1. tetradymite-type Sb2Te2Se (R-3m): DFT-PBE formation energy -0.19 eV atom⁻¹
2. Ti3TaP4 (R3m): DFT (r2SCAN) formation energy -1.21 eV atom⁻¹
3. monoclinic Cs<sub>2</sub>BaEuI<sub>6</sub> (P2<sub>1</sub>/c, monoclinic): DFT-PBE formation energy -1.68 eV atom⁻¹
4. tetragonal CrZrF<sub>6</sub> (I4/mmm, tetragonal): r2SCAN+U+rVV10 formation energy -3.48 eV atom⁻¹
5. orthorhombic Mg<sub>6</sub>PtO<sub>8</sub> (Pmmm, orthorhombic): DFT (r2SCAN) formation energy -2.48 eV atom⁻¹
6. Cs2FeF6 (I4/mmm): r2SCAN+U formation energy -2.68 eV atom⁻¹
7. orthorhombic LiMg<sub>2</sub>InSe<sub>4</sub> (Pmn2<sub>1</sub>, orthorhombic): r2SCAN+rVV10 formation energy -1.24 eV atom⁻¹
8. monoclinic K<sub>2</sub>B<sub>2</sub>S<sub>3</sub>O<sub>13</sub> (C2, monoclinic): DFT (r2SCAN) formation energy -1.87 eV atom⁻¹